Calculated properties

Crystal  System  Method  Remark  Result
fluorinated wurtzite ZnO(10-10), with 11.9 F per nm²  ligand transfer F* + MoO2Cl2 → Cl* + MoO2FCl, which hands Cl to a top Zn atom (originally bonded to 4 F and 1 O), 1.34 nm² cell  ωB97M-V//r2SCAN+rVV10  not checked against measurements; the surface is metastable, as it has a lower form  energy of the most strongly bound state found (relative to the separated reactants) -1.54 eV
a bilayer of H-WSTe (Te-W-S from the bottom) on H-WSTe (S-W-Te from the bottom) with its upper layer shifted 5/12 of the cell's long diagonal from AbA AcA stacking  sites lettered from the bottom, anions in capitals, AbA BaB is at 1/3  r2SCAN+rVV10  not checked against measurements  energy relative to AbA BaB stacking 14.78 meV per unit cell; interlayer spacing between the facing atomic planes 3.710 Å